Calculated properties

According to r2SCAN+rVV10, ZnEt2 adsorbed on a free monolayer of h-BN (molecular adsorbate, areal density 0.74 nm⁻²) has a nearest nonbonded approach of adsorbate Zn to surface N of 3.33 Å.